Computed values

* SiH4 adsorbed on Ir(211) precovered with 1.6 acac per nm², 1.82 nm² cell, acac: acetylacetonate: r²SCAN+rVV10//rev-vdW-DF2 (remark: the same calculation in rev-vdW-DF2 missed its lab check on clean surfaces; the layer rearranges into a lower form than its reference; it may split as it lands; the search may have missed a lower arrangement of the layer) ΔE$_{ads}$ (negative for stable adsorption) -0.25 eV
* amorphous Ga-Zn-O with Ga:Zn = 5:1, O atom (neighbours Ga at 1.85 Å (which has 4 O), Ga at 1.90 Å (4 O), Ga at 1.91 Å (5 O); 2.31 Å from the defect) at an O vacancy with one H 2.1 Å away (charge -1; as H on metal; the missing O was bonded to 3 Ga; the metals nearest to the vacant site are Ga at 1.5 Å, Ga at 1.7 Å, Ga at 2.5 Å, Ga at 3.5 Å and Zn at 3.5 Å): r²SCAN ΔSCF (remark: not checked against measurements; a learned potential made the glass; metals trap two of the electrons; without the cell's charged background, about 0.2 eV higher per unit of positive charge) oxygen 1s core-level binding energy minus its mean value in the film without defects -0.58 eV
* single Bi atom adsorbed on W(110): RPBE (remark: the same calculation in r2SCAN+rVV10 missed its lab check on barriers) E$_{a}$ for hopping along the fast-diffusion direction 0.501 eV
* amorphous InGaZnO_x (In/Ga/Zn molar ratio 4/2/3), O atom (bonded to 1 In and 2 Ga; 2.84 Å from the defect) at an O vacancy holding one H (charge -1; as H on metal; the missing O was bonded to 1 In, 1 Ga and 2 Zn; nearest metals Ga at 1.7 Å, Zn at 1.9 Å, Zn at 1.9 Å, In at 2.6 Å and Ga at 3.2 Å): r²SCAN (remark: not checked against measurements; a learned potential made the glass; metals trap two of the electrons, and in HSE06 such forms are almost never as stable as charge +1; without the cell's charged background, about 0.2 eV higher per unit of positive charge; with the core hole its sign may differ) O 1s XPS binding energy shift (initial-state approximation) referenced to the mean of all O sites in the defect-free film 0.18 eV, change in the atom's initial-state O 1s binding energy on introducing the defect -0.23 eV